Computed values

Crystal, Symmetry, Case, Functional, Remark, Result
K4InBr5, "I4/m, tetragonal", -, HSE06, -, calculated bandgap 3.76 eV
RhAg3Zn4, P4/mmm, "(110) surface, 6.5 Å film", r2SCAN, -, electron work function 4.53 eV
Sc3Au2Cu, "P4/mmm, tetragonal", "(110)-oriented surface, thickness t = 4.7 Å", r2SCAN, -, electronic DOS in a window of about ±0.2 eV centered on the Fermi energy 0.786 states/eV per atom
Nb2W3MoC6, "Pmm2, orthorhombic", "neutral W vacancy defect (Vac_W) (site 3 of 3), periodic cell with 48 atoms", r2SCAN, -, electronic DOS in a window of about ±0.4 eV centered on the Fermi energy 0.414 states/eV per atom
Pd4Ag3Te, "I4/mmm, tetragonal", "neutral Ag-on-Pd antisite defect (Ag_Pd), pure-element reservoirs, 32-atom supercell", PBEsol, -, defect formation enthalpy ΔH_f 0.37 eV
Ca3Mg8La, "R3m, rhombohedral", "neutral interstitial Ca (Ca_i), periodic cell with 48 atoms", HSE06, -, electronic DOS in a window of about ±0.4 eV centered on the Fermi energy 0.564 states/eV per atom
orthorhombic LaTiO3, -, "H-on-O substitution (H_O) (4-fold site), sublattice concentration 1/24", LDA, -, electronic DOS in a window of about ±0.4 eV centered on the Fermi energy 0.442 states/eV per atom
Zr2Zn3, "P4/mbm, tetragonal", "(100)-oriented surface, thickness t = 12.9 Å", LDA, -, electron work function 3.61 eV
IrSn4, "C2/m, monoclinic", "neutral H interstitial defect (H_i), periodic cell with 30 atoms", r2SCAN, -, maximum atomic displacement in the host lattice 0.192 Å
RhAl8, "I4/mmm, tetragonal", "(110)-oriented surface, thickness t = 11.9 Å", r2SCAN+SOC, -, electron work function 4.65 eV
NbW2MoS8, "Pmm2, orthorhombic", "neutral W vacancy defect (Vac_W) (site 1 of 2), pure-element reservoirs, 24-atom supercell", MS-B86bl, doubtful: it includes the strain energy of another functional's geometry, defect formation enthalpy ΔH_f 6.34 eV
ReAu5, "Amm2, orthorhombic", -, r2SCAN, -, total magnetic moment per atom 0.36 μB per atom